Formula  Case  Functional  Remark  Result
a-InGaZnO (In:Ga:Zn = 1:1:4)  Zn atom (neighbours O at 1.93, 1.95 and 2.00 Å; H at 1.76 Å; nearest metal Zn at 3.08 Å; 1.76 Å from the defect) at an O vacancy holding one H (charge +1; as H on metal; the missing O was bonded to 1 In and 3 Zn; nearest metals Zn at 1.9 Å, Zn at 1.9 Å, Zn at 1.9 Å, In at 2.4 Å and Zn at 3.4 Å)  LAK on r2SCAN geometries  such values missed their lab check; a learned potential made the glass  quadrupole coupling C_Q of ⁶⁷Zn 19.5 MHz; field-gradient asymmetry η 0.64
InGaZnO₄ in a low-density amorphous state at 4.75 g/cm³  Zn atom (bonded to 3 O at 1.83 to 2.01 Å), pristine, quenched model 2  r2SCAN  such values missed their lab check; a learned potential made the glass  quadrupole coupling C_Q of ⁶⁷Zn 51.0 MHz; field-gradient asymmetry η 0.59
amorphous In-Zn oxide (In:Zn = 1:3)  Zn atom (with a share of the trapped electrons; neighbours O at 1.98, 2.01 and 2.01 Å; nearest metal Zn at 2.45 Å; 2.57 Å from the defect) at interstitial H (charge -1; as a hydroxyl; nearest metals Zn at 2.3 Å, Zn at 2.5 Å, Zn at 2.6 Å, In at 2.7 Å and Zn at 3.0 Å)  HSE06 on r2SCAN geometries  such values missed their lab check; a learned potential made the glass; it may ionize in a larger cell; metals trap two of the electrons, and in HSE06 such forms are almost never as stable as charge +1  quadrupole coupling C_Q of ⁶⁷Zn -12.5 MHz; field-gradient asymmetry η 0.61
a-InGaZnO (In:Ga:Zn = 2:1:1)  Zn atom (bonded to 5 O at 1.97 to 2.19 Å), pristine, quenched model 7  r2SCAN with semicore states  such values missed their lab check; a learned potential made the glass  quadrupole coupling C_Q of ⁶⁷Zn 22.2 MHz
a-InGaZnO (In:Ga:Zn = 3:1:2)  Zn atom (bonded to 4 O at 1.90 to 2.02 Å), pristine, quenched model 2  r2SCAN  such values missed their lab check; a learned potential made the glass; the sign means little, as η is near 1  quadrupole coupling C_Q of ⁶⁷Zn -14.7 MHz; field-gradient asymmetry η 0.96
a-InGaZnO (In:Ga:Zn = 5:1:6)  Zn atom (bonded to 4 O; 4.00 Å from the defect) at an O vacancy holding two H (charge 0; as two H on metals; the missing O was bonded to 2 In and 1 Ga; nearest metals Ga at 1.8 Å, In at 2.1 Å, Zn at 3.0 Å, In at 3.2 Å and Zn at 3.4 Å)  r2SCAN  such values missed their lab check; a learned potential made the glass; includes a lasting rearrangement of the glass  quadrupole coupling C_Q of ⁶⁷Zn 21.1 MHz; field-gradient asymmetry η 0.84
a-InGaZnO (In:Ga:Zn = 2:1:2)  Zn atom (bonded to 4 O; 2.49 Å from the defect) at interstitial H (charge +1; as a hydroxyl; nearest metals Zn at 2.5 Å, Zn at 2.5 Å, Zn at 2.5 Å, In at 2.6 Å and In at 2.7 Å)  r2SCAN  such values missed their lab check; a learned potential made the glass; the structure isn't a minimum in HSE06  quadrupole coupling C_Q of ⁶⁷Zn -10.8 MHz; field-gradient asymmetry η 0.71
a-InGaZnO (In:Ga:Zn = 4:2:3)  Zn atom (bonded to 4 O; 2.63 Å from the defect) at interstitial H (charge -1; as a hydroxyl; nearest metals Zn at 2.4 Å, Zn at 2.4 Å, Ga at 2.5 Å, Zn at 2.6 Å and Ga at 2.8 Å)  r2SCAN  such values missed their lab check; a learned potential made the glass; it may ionize in a larger cell; metals trap two of the electrons, and in HSE06 such forms are almost never as stable as charge +1  quadrupole coupling C_Q of ⁶⁷Zn -25.6 MHz; field-gradient asymmetry η 0.39